Calculated properties

With r²SCAN on HSE06 geometries, we obtain for an Os dopant on a Ga site (Os_{Ga}) in indium gallium zinc oxide (P2/m, no. 10) (Ga and Zn ordered in rows, charge +3, spin 1, about Cs symmetry, nucleus: O with 1 Os at 1.76 Å and 2 Zn at 2.15 Å, 1.76 Å from the atom with the most spin) a ¹⁷O NQCC of 6.25 MHz and a Voronoi spin population of the atom of 0.160 electrons.